First-principles data

Crystal, Space group, Theory, Remark, Result
hafnium zirconium oxide HfZr3O8, "P422, no. 89", PBEsol, -, "relative permittivity ε_r (electronic contribution, averaged over directions) 5.548; polarization-averaged long-wavelength refractive index 2.355; birefringence (n_e − n_o) 0.050"
scandium zinc oxide Sc2ZnO4, "Fd-3m, no. 227", r2SCAN+D3(BJ), -, "relative permittivity ε_r (electronic contribution, averaged over directions) 4.149; polarization-averaged long-wavelength refractive index 2.037; birefringence (n_e − n_o) 0.000"
LaNa2SbTe4, "P2/m, no. 10", PBEsol, doubtful, "relative permittivity ε_r (electronic contribution, averaged over directions) 10.78; polarization-averaged long-wavelength refractive index 3.284"
GeO12SnW2Zn2, "P-3, no. 147", PBEsol, -, "relative permittivity ε_r (electronic contribution, averaged over directions) 5.883; polarization-averaged long-wavelength refractive index 2.425; birefringence (n_e − n_o) -0.077"
Ta-Pt-Al-In compound Ta4Pt4Al3In, "P-43m, no. 215", PBEsol, doubtful, "relative permittivity ε_r (electronic contribution, averaged over directions) 22.41; polarization-averaged long-wavelength refractive index 4.734"
GeN4SiSn2, "Cm, no. 8", r2SCAN+D3(BJ), -, "relative permittivity ε_r (electronic contribution, averaged over directions) 9.048; polarization-averaged long-wavelength refractive index 3.008"
Sr2Ca2MgCdP4, Cm, PBEsol, doubtful, "relative permittivity ε_r (electronic contribution, averaged over directions) 9.036; polarization-averaged long-wavelength refractive index 3.006"
La2PoS2, "P-3m1, no. 164", SOGGA, -, "relative permittivity ε_r (electronic contribution, averaged over directions) 8.430; polarization-averaged long-wavelength refractive index 2.903"
Br4CsF4Rb3, "Amm2, no. 38", PBEsol, -, "relative permittivity ε_r (electronic contribution, averaged over directions) 2.892; polarization-averaged long-wavelength refractive index 1.701"
potassium lithium niobium oxide KLiNb2O6, "R3, no. 146", PBEsol, -, "relative permittivity ε_r (electronic contribution, averaged over directions) 5.283; polarization-averaged long-wavelength refractive index 2.299; birefringence (n_e − n_o) -0.104"
GeHfO8SiZr, "I-4m2, no. 119", PBEsol, -, "relative permittivity ε_r (electronic contribution, averaged over directions) 4.233; polarization-averaged long-wavelength refractive index 2.057; birefringence (n_e − n_o) 0.084"
rhombohedral CaO4U, -, r²SCAN, -, "relative permittivity ε_r (electronic contribution, averaged over directions) 5.639; polarization-averaged long-wavelength refractive index 2.375; birefringence (n_e − n_o) -0.308"
wolframite-type GaO4Ta, "P2/c, no. 13", r²SCAN, -, "relative permittivity ε_r (electronic contribution, averaged over directions) 4.635; polarization-averaged long-wavelength refractive index 2.153"
F2Ra2Te, "I4/mmm, no. 139", HLE16, -, "relative permittivity ε_r (electronic contribution, averaged over directions) 3.605; polarization-averaged long-wavelength refractive index 1.899; birefringence (n_e − n_o) -0.205"
Cs3H3K2NaP3, "R3, no. 146", PBEsol, doubtful, "relative permittivity ε_r (electronic contribution, averaged over directions) 4.737; polarization-averaged long-wavelength refractive index 2.176"
Hg2SiGeO6, R-3, PBEsol, doubtful, "relative permittivity ε_r (electronic contribution, averaged over directions) 5.905; polarization-averaged long-wavelength refractive index 2.430"